Calculated properties

r2SCAN on HSE06 geometries gives a defect pair of O at an interstitial site and substitutional Al in diamond cubic Si (Fd-3m, No. 227) (charge 0, spin 1/2, about Cs symmetry, nucleus: Si with 3 Si at 2.31 to 2.34 Å and 1 Al at 2.55 Å, with the most spin) (remark: this charge is never the stable one; probably depends on the cell's size; sensitive to the k-mesh; the isotropic part lacks core polarization) an isotropic hyperfine interaction with the ²⁹Si nucleus of -46.7 MHz and an axial spin-dipolar term b of the ²⁹Si A-tensor (A∥ = a_iso + 2b) of -27.7 MHz.
r2SCAN ΔSCF predicts that an In atom (with a share of the trapped electrons; neighbours O at 2.08, 2.09 and 2.13 Å; nearest metal In at 2.81 Å; 4.34 Å from the defect) at interstitial H (charge -1; as a hydroxyl; nearest metals Zn at 2.3 Å, In at 2.5 Å, In at 2.6 Å, In at 3.0 Å and Ga at 3.5 Å) in low-density amorphous structure of InGaZnO4 at 5.53 grams per cubic centimetre (remark: not checked against measurements; a learned potential made the glass; metals trap two of the electrons, and in HSE06 such forms are almost never as stable as charge +1; includes a lasting rearrangement of the glass; without the cell's charged background, about 0.2 eV higher per unit of positive charge) has an In 3d BE shift vs. mean In BE of the defect-free film of -0.65 eV.
r2SCAN + spin-orbit coupling + Boltzmann transport gives Nb2AlC MAX phase (P63/mmc, No. 194) (remark: the same calculation in r2SCAN missed its lab check) an electrical resistivity due to phonon scattering at 373 K, current along a of 16.3 micro-ohm cm, an electrical resistivity due to phonon scattering at 373 K, current along c of 84.5 micro-ohm cm and a direction-averaged phonon-limited resistivity at 373 K of 22.2 micro-ohm cm.
RPBE on rescaled r2SCAN geometries gives a freestanding (110) thin film (t = 1.09 nm) of cubic Ir (Fm-3m, No. 225) (slab of 8 atomic layers, ordered N adlayer (9.5 atoms/nm²) on the top surface, 300 K, transport along [001]) (remark: not checked against measurements; for the clean film: a lower magnetic state may have been missed; for the clean film: functionals differ widely on its moments) a ballistic conductance normalized to the clean-film value in the same crystallographic direction of 0.715.
RPBE gives a Si dangling bond with two C back-bonds and one N back-bond near the nitridated SiO2/4H-SiC(11-20) interface (0.6 Å into the 4H-SiC from interface 2, total charge 0, reaction: Si• + H2 → Si-H + H) (remark: one path at one site in one model; a doubtful saddle; no saddle lies above both ends; the same calculation in HSE06 missed its lab check) a ΔETS vs. DB⁰ + H2(g) of 1.34 eV.
scalar-relativistic r2SCAN predicts that a pair of neutral P and Te atoms in vacuum (spin-polarized (unrestricted), lowest state found) has a ⟨S²⟩ at 2 Å of 0.76 and a ⟨S²⟩ at 2.2 Å of 0.76.
B3LYP-D4/C-PCM with no outer waters gives the [RuF3(OH)3]²⁻ anion in water (octahedral structure, 2S + 1 = 3) an O–H bond length of the H with the most positive partial charge of 0.971 angstrom, a vibrational zero-point energy of 117.9 kJ mol⁻¹ and a Ru coordination number of 6.
rev-vdW-DF2//r2SCAN+rVV10 predicts that H2O adsorption on chlorinated monoclinic HfO2(-111) bearing 2.3 μ1-Cl and 6.9 μ2-Cl per nm² (coverage 0.76 × 10¹⁴ cm⁻², molecular state) (remark: not checked against measurements) has an E_ads (negative for stable adsorption) of -0.30 eV.
r2SCAN+rVV10 predicts that Lu-doped wurtzite AlN with Lu on 16.7% of cation sites ((0001) film, in-plane biaxial strain -3%, a single quasi-random Al40Lu8N48 configuration) (remark: this method missed its lab check) has a high-frequency dielectric constant perpendicular to the c axis of 4.62 and an out-of-plane optical dielectric constant (parallel to c) of 4.82.
r2SCAN+rVV10 predicts that 6-atom Ta nucleus on a Ti(0001) substrate (not reacted with the substrate) (remark: this method missed its lab check; the slab's magnetism may be an artefact) has an energy of the heaped or upright form less the flat-lying form of -0.59 eV.
PBEsol gives Cu transport along the Σ9 (221) symmetric [1-10]-tilt grain boundary in face-centered cubic Au (remark: the same calculation in r2SCAN missed its lab check) a segregation energy from the energetically most favorable site in bulk gold (negative if exothermic) of -0.01 eV.
r2SCAN-D4//ωB97X-D3(BJ) predicts that bond breaking in a free SrH molecule to give neutral Sr and H atoms (remark: not checked against measurements) has a bond dissociation energy (BDE) at 0 K of 2.01 eV.
LAK with a full core hole on r2SCAN geometries predicts that the mean spectrum of 32 random O atoms in amorphous InZnO_x (In/Zn = 1/1) (without defects, with a broadening of 1 eV, energy calibration based on the measured peak position of ZnO) (remark: such values missed their lab check; a learned potential made the glass) has an O K-edge absorption onset at a cross section of 0.25 Mb of 531.49 eV, an E_centroid (O K-edge XAS, 528–548 eV) of 538.27 eV, an energy position of peak 1 of 2 in the O K-edge X-ray absorption near-edge structure of 533.6 eV and an E_peak (O K-edge XAS, 2nd of 2 peaks) of 537.3 eV.
transition-state theory on ωB97M-V//r2SCAN+rVV10 gives the reaction F* + HfCp(NMe2)3 → NMe2* + Hf(C5H5)F(NMe2)2 (HfCp(NMe2)3 = (cyclopentadienyl)tris(dimethylamido)hafnium) on a-SiO2 with 4.1 F/nm² (cell footprint 1.45 nm², gas pressure set to 10 Pa) (remark: r2SCAN+rVV10 missed its lab check on sticking probabilities; a higher saddle may lie on the way; a lower path may exist; one patch of a glass that a learned potential made; the slab has a lower form) a log10 of the rate constant of the reverse reaction in s⁻¹ at 250 °C of 7.1 and a log10 of the probability of reaction per gas-surface collision at 250 °C of -0.2.
rev-vdW-DF2 predicts that the reaction Ti(N(CH3)2)2* → Ti(N(CH3)2)* + N(CH3)2* on Al-terminated γ-TiAl(110) (remark: this method missed its lab check) has an activation energy from the adsorbed reactant of 1.15 eV.
PBEsol gives zinc blende AlN with Zn on 25% of the cation sites and Zr on 25% of the cation sites (stress-free, one quasi-random Al24Zn12Zr12N48 cell) (remark: not checked against measurements) an a of 4.569 angstrom.